Calculated properties

PBEsol ΔSCF on r²SCAN+rVV10 geometries run on OH-terminated α-cristobalite SiO2(101) bearing 4.9 single Si–OH groups per square nanometer, surface O atom (bonded to Si, and to Si of the adsorbate; level with the adsorbate-free surface's top heavy atom) beside the adsorbed product of the step O-H* + SiH(NMe2)3 → O-SiH(NMe2)2* + HNMe2, coverage 0.61 per nm² (remark: its lab check passed, but had no case like this; the product may have lower forms) finished: oxygen 1s ionisation energy referred to the adsorbate-free surface's vacuum level after calibration against a single measured line = 537.82 eV, E_B(O 1s) − E_B(substrate O 1s) = -0.12 eV